Computed values

With PBE+U, we obtain for Na4CuVO5 (space group Cmcm, No. 63) a net moment of 0.18 μB per atom.